Simulation summary

HfZrO4 (HZO) (P21, #4), substitutional cadmium on the zirconium site, an ordered alloy
functional: r2SCAN meta-GGA
cadmium Bader net charge at a total defect charge of 0: 1.35 e
cadmium Bader net charge at a total defect charge of -1: 1.42 e
cadmium Bader net charge at a total defect charge of -2: 1.37 e

bare (110)-oriented tantalum surface, C atom (bonded to 3 H and C) of intact adsorbed EtSH, coverage 0.81 per nm²
functional: PBEsol ΔSCF on r²SCAN+rVV10 geometries
remark: its lab check passed, but had no case like this; at best metastable, as a reacted form is lower; a charge-transfer final state, so the main line may lie higher
BE(C 1s) relative to the Fermi edge with single-line experimental calibration: 285.14 eV

decomposition of adsorbed Al(CH3CH(CH2)CH3)Cl2 to surface-bound Al(CH3CH(CH2)CH3)Cl and one Cl adatom on the Al-terminated (100) surface of NiAl
functional: harmonic transition-state theory on rev-vdW-DF2
remark: this method missed its lab check on barriers
decadic logarithm of the forward rate coefficient in s⁻¹ at 200 °C: 10.7
decadic logarithm of the forward rate coefficient in s⁻¹ at 300 °C: 11.1
decadic logarithm of the forward rate coefficient in s⁻¹ at 400 °C: 11.4
log10 of the reverse rate constant in s⁻¹ at 300 °C, per site at unit coverages: 10.9
log10 of the reactive sticking probability at 300 °C: 0.0

amorphous In-Ga-Zn oxide (In:Ga:Zn = 2:3:1), O atom (bonded to 1 In and 2 Ga; to 1 In and 3 Ga without the defect; 3.11 Å from the defect) at an O vacancy (charge 0; the missing O was bonded to 1 In, 1 Ga and 1 Zn; nearest metals In at 1.8 Å, Ga at 2.0 Å, Zn at 2.2 Å, In at 3.3 Å and In at 3.5 Å)
functional: r2SCAN meta-GGA
remark: such values missed their lab check; a learned potential made the glass; includes a lasting rearrangement of the glass
C_Q(¹⁷O): 5.54 MHz
asymmetry parameter η of the electric field gradient tensor: 0.24

O on C's site near the interface of SiO2 on the polar faces of 4H-SiC, 0.1 Å into the amorphous SiO2 from interface 2, the C face, (000-1), of 4H-SiC against SiO2, at a site bonded to 4 Si
functional: TASK
remark: one site in one model; the same calculation in HSE06 missed its lab check
U_eff (q = +1): 0.09 eV

cubic intermetallic RuTi (Pm-3m, #221), dissolved Zn, rich limits set by the pure elements or spontaneous vacancies, ignoring other compounds
functional: optB86b-vdW on r²SCAN geometries
remark: the same calculation in r2SCAN missed its lab check; this route is in doubt
equilibrium E_a for Ru-vacancy-assisted diffusion from the ground-state site, Ru-rich: 8.69 eV
activation energy for Ru-vacancy-mediated diffusion at equilibrium under Ti-rich conditions, referenced to the most stable site: 5.07 eV

m-zirconium dioxide, complex formed by substitutional lanthanum on the zirconium site and substitutional germanium on the zirconium site, charge 0, spin 1/2, about C1 symmetry, nucleus: Zr with 7 O at 2.06 to 2.21 Å, 2.18 Å from the atom with the most spin
functional: HSE06 hybrid DFT
remark: a lower, rearranged state exists
⁹¹Zr quadrupole coupling constant C_Q: -25.7 MHz
η_Q: 0.73
atomic spin population (Voronoi partitioning): -0.007 electrons
integrated s spin density inside the atomic PAW sphere: -0.001 electrons
site-projected net spin of p character (PAW sphere): -0.001 electrons
integrated d spin density inside the atomic PAW sphere: -0.005 electrons

reaction Ir(EtCp)(chd)* → Ir(cyclo[CH2CHCHCHCHCH])(EtCp)* + H* on Ir(100), chd: 1,3-cyclohexadiene
functional: rev-vdW-DF2
remark: this method missed its lab check; an adsorbed state has a lower form, perhaps behind a barrier
activation energy (E_a) relative to the adsorbed reactant state: 0.73 eV

AlAs (aluminum arsenide), aluminum-on-arsenic antisite defect, net spin 1 μB at charge -1 and 0 μB at charge -2
functional: r2SCAN meta-GGA
remark: such energies were too low in their lab check
vertical transition energy for radiative electron capture, initial charge state -1: 0.15 eV
vertical excitation energy from the defect level to the CBM, initial charge state -2: 0.61 eV
vertical emission energy for radiative hole capture at charge state -2: 1.20 eV
E_opt (vertical), hole photoionization to the valence band from charge -1: 1.66 eV

vertically stacked bilayer of PtSSe over PtS2 (PtSSe ordered Se-Pt-S from below) at the midway point between AbC AcB and AbC BaC stacking, sites lettered from the bottom, anions in capitals, strained to a common lattice
functional: HSE06-D3(BJ) on r²SCAN+rVV10 geometries
remark: not checked against measurements; sensitive to the layer spacing, which this method didn't relax
energy measured from that of the AbC AcB stacking sequence: 46.44 meV per unit cell

InAl3As4 (P-43m), Pd on In's site, an ordered alloy, with the pure elements as reservoirs
functional: HSE06 hybrid DFT
remark: a hybrid suits this metal reservoir poorly; not checked against measurements
formation energy at the VBM for charge state -3: 6.43 eV

polar orthorhombic (Pca21) Hf0.5Zr0.5O2 with Li on 6.25% of the cation sites and compensating vacancies on 4.69% of the O sites, stress-free, one quasi-random Hf15Zr15Li2O61 cell
functional: r2SCAN meta-GGA
remark: not checked against measurements; the polar phase is strongly distorted
calculated band gap (counting any defect levels): 4.4 eV